* Y$_{3}$PdIn$_{2}$Al$_{3}$ (space group P$\bar{6}$2m): r²SCAN abs(C$_{Q}$) for Al 5.09 MHz, highest Al NQR frequency 1.49 MHz
* ZnIn$_{2}$TiO$_{6}$ (space group R3): r²SCAN B/G ratio 2.27, longitudinal sound velocity 5.69 km/s, shear wave velocity 3.00 km/s, Debye sound velocity v$_{D}$ 3.35 km/s, θ$_{D}$ 441 K, theoretical minimum κ$_{L}$ 1.3 W/mK
* silver platinum chloride (Ag2PtCl6) (space group R-3): r2SCAN+rVV10 shifted to the HSE06 gap lowest photon energy with direct absorption coefficient α$_{dir}$ ≥ 1 μm⁻¹ 2.88 eV, calculated E$_{onset}$ − E$_{g}$ 0.10 eV, lowest photon energy with direct absorption coefficient α$_{dir}$ ≥ 10 μm⁻¹ 3.05 eV, 589 nm absorption coefficient due to k-conserving transitions 0.00 per μm, ideal solar cell efficiency for a 0.5 μm thick absorber with direct absorption only 5.8 %
* SrYAgS3 (space group Pnma): r²SCAN Y-site V$_{zz}$ 2.12 ×10²¹ V/m², η$_{Q}$(Y) 0.85